DFT results

PBEsol run on Cd4HgSeTe4 (I-4) finished: calculated band-gap energy = 0.30 eV
PBEsol run on PbMn3 (P63/mmc, hexagonal) finished: atomic volume = 14.0 Å^3/atom
PET-OMAD-S (machine-learned potential) run on Al7As2Sb5 (R3m, rhombohedral) finished: lowest zone-center optical phonon frequency (negative if imaginary) = 30.97 1/cm
rSCAN run on Sn3Mo2Ge (Fmm2, orthorhombic) finished: DOS within ~0.2 eV of E_F = 0.382 states/eV per atom